Computed values

crystal; space group; system; theory; remark; result
surface reaction MoF_ad → Mo_ad + F_ad on C/Mo(110) (C precoverage 8.9 atoms nm⁻²); -; in-plane cell area 1.12 nm²; RPBE//rev-vdW-DF2; "the surface itself rearranges; the layer rearranges into a lower form than its reference; the layer has a lower arrangement that the search missed; the barrier may be too high, as the path starts above the reactants' lowest state; the layer rearranges into a higher form than its reference, and a lower one may exist; may include a further rebuilding of the surface; the barrier may be too low, as DFT didn't follow the whole path"; reverse activation barrier from the separately adsorbed products 1.36 eV
bixbyite In2O3; Ia-3; H on O's site, charge +1, no free-carrier scattering, 1e20 defects/cm³; PBEsol (partly with r2SCAN force constants) + T-matrix and Boltzmann transport; "the same calculation in r2SCAN missed its lab check on dopants that give free carriers; the defect's scattering is probably a little low; rough, as an atom is too loosely held to be harmonic"; "lattice thermal conductivity reduction at 300 K 23 %; increase in thermal resistivity at 300 K 23 m K/kW"
clean hexagonal La₂O₃(0001); -; "N atom (in C6H18HfN3; bonded to 2 C and Hf; one of 2 alike) of the adsorbed product of the step Hf(NMe2)4 → Hf(NMe2)3* + NMe2*, 0.83 nm⁻² coverage"; r2SCAN+rVV10; the product may have lower forms; "smallest bond length d(N–C) 1.44 Å; d_max(N–C) 1.45 Å; nitrogen–hafnium bond length 2.08 Å; height above the topmost non-hydrogen atom of the adsorbate-free surface 3.8 Å"
reaction Al(N(CH3)2)2(dmap)* → Al(N(CH3)2)2* + dmap* on Al/Ni-terminated NiAl(110); -; dmap: 1-dimethylamino-2-propoxide; harmonic transition-state theory on rev-vdW-DF2; this method missed its lab check on barriers; "decadic logarithm of the forward rate coefficient in s⁻¹ at 200 °C 1.4; decadic logarithm of the forward rate coefficient in s⁻¹ at 300 °C 3.6; decadic logarithm of the forward rate coefficient in s⁻¹ at 400 °C 5.1; log10 of the site-normalized backward rate constant in s⁻¹ at unit coverages, 300 °C 6.5; base-10 logarithm of the reactive sticking coefficient at 300 °C 0.0"
reaction in which H₂O₂ in water oxidizes the gallium–arsenic bond of the GaAs model cluster Ga(OH)₂(H₂O)-AsH₂; -; extra explicit H2O: 3, etchant: 1 mol/L, reaction type: multistep oxidation; DLPNO-CCSD(T)/CBS//B3LYP-D4 plus ωB97M-V/SMD solvation; "this method missed its lab check; B3LYP-D4 and ωB97M-V disagree, so the saddle may be misplaced; the metal has fewer neighbors than in many solids, so may react far more easily than its film; the metal may hold too few waters; ωB97M-V's barriers on metals are below measured ones"; "ΔG‡ at 25 °C (maximum rise in G from the reactants or any prior minimum) 96.6 kJ/mol; log10(k_Eyring/s⁻¹) per bond at 25 °C with 1 mol/L etchant -4.1"
gaseous RuOF2; -; name: difluorooxoruthenium; r2SCAN-D4//ωB97X-D3(BJ); "not checked against measurements; a ground state's spin is unsure"; adiabatic ionization energy (AIE) 10.18 eV
amorphous InGaZnO₄ (a-InGaZnO₄); -; "Zn atom (neighbours O at 1.89, 1.95, 2.01 and 2.04 Å; nearest metal In at 2.99 Å; 3.77 Å from the defect) at interstitial H (charge +1; as a hydroxyl; nearest metals Ga at 2.3 Å, In at 2.6 Å, Ga at 2.6 Å, Zn at 2.7 Å and Ga at 2.9 Å)"; HSE06 on r2SCAN geometries; "such values missed their lab check; a learned potential made the glass"; "⁶⁷Zn quadrupole coupling C_Q (eQV_zz/h) -22.2 MHz; asymmetry parameter η of the electric field gradient tensor 0.37"
amorphous Ga-Zn oxide (Ga:Zn = 1:5); -; "O atom (neighbours Ga at 1.77 Å (which has 3 O), Zn at 1.96 Å (4 O), Zn at 2.02 Å (4 O); 1.86 Å from the defect) at an O vacancy (charge +2; the missing O was bonded to 1 Ga and 2 Zn; nearest metals Zn at 2.0 Å, Ga at 2.0 Å, Zn at 2.5 Å, Zn at 3.2 Å and Ga at 3.2 Å)"; LAK on r2SCAN geometries; "such values missed their lab check; a learned potential made the glass"; "nuclear quadrupole coupling constant C_Q of ¹⁷O 4.89 MHz; asymmetry parameter η of the electric field gradient tensor 0.43"
HfO₂ in the tetragonal P42/nmc structure with Sm replacing 12.5% of the cations, charge-balanced by vacancies on 3.12% of the O sites; -; fully relaxed, single Hf₂₈Sm₄O₆₂ SQS; r2SCAN+rVV10; "the tetragonal cell is distorted, and is tetragonal only on average; nearer to cubic than to tetragonal"; "average transverse effective charge Z*_T of Sm 4.10 e; average transverse effective charge Z*_T of Hf 5.21 e; average transverse effective charge Z*_T of O -2.62 e"
4H-carborundum; P6₃mc, hexagonal; C-site Li, 4H polytype, C k site, charge state -1, off-site Li resembling an interstitial-vacancy pair, free-carrier scattering neglected, directionally averaged; PBEsol (partly with r2SCAN force constants) + T-matrix and Boltzmann transport; "the same calculation in r2SCAN missed its lab check on dopants that give free carriers; the defect's scattering is probably a little low; from a small supercell, whose images affect the defect strongly"; "n_defect for a 10% reduction in κ_L at 300 K 4.2e+18 cm^-3; n_defect for a 50% reduction in κ_L at 300 K 6.3e+19 cm^-3"
wurtzite Al0.67Sc0.33N with Mg on 8.33% of the cation sites and Si on 8.33% of the cation sites; -; stress-free, one quasi-random Al24Sc16Si4Mg4N48 cell; r²SCAN; not checked against measurements; "unit-cell dimension a 3.272 Å; c lattice parameter 5.018 Å"
a-HfO₂ with an OH site density of 6.7 sites/nm²; -; "reaction O-H* + Hf(MeCp)2Me(OMe) → O-Hf(MeCp)2(OMe)* + CH4 (Hf(MeCp)2Me(OMe) = methoxo(methyl)bis(methylcyclopentadienyl)hafnium) at a full inhibitor layer of acetylacetone (enol) (bound by Hacac + OH* → C5H7O2* + H2O; 3.3 per nm²), less one molecule per cell,, A = 1.19 nm² per cell"; r2SCAN+rVV10; "an unconfirmed saddle; one patch of a glass that a learned potential made"; "reacting H-C distance at the transition state 1.52 Å; reacting Hf-O distance at the transition state 2.19 Å; reacting O-H distance at the transition state 1.11 Å; reacting Hf-C distance at the transition state 2.61 Å"
gas-phase reaction SiCl₂(CO)⁻ → SiCl₂⁻ + CO; -; -; ωB97M-V//ωB97X-D3(BJ); not checked against measurements; energy change on dissociation at 0 K 0.25 eV
SiCl₃SiClSiCl₃ + Cl channel of gas-phase Si₃Cl₈ dissociation; -; parent molecule: octachlorotrisilane; B2GP-PLYP-D3(BJ)//ωB97X-D3(BJ); not checked against measurements; 0 K bond dissociation energy 4.42 eV
otherwise Cl-covered Si(001)-2×1; -; "reaction GeH2(g) → GeH2* (addition to dangling bonds; the Ge atom bridges the two sites) at the two atoms of one dimer (bare Ge and bare Ge), 2.36 nm² cell"; r2SCAN+rVV10; not checked against measurements; energy of the product relative to the separated reactants -2.94 eV
dissociative ionization of gas-phase SbOCl by electron impact to give SbO⁺ + Cl + 2e⁻; -; -; PBE0-D3(BJ)//ωB97X-D3(BJ); not checked against measurements; 0 K thermochemical threshold energy 11.63 eV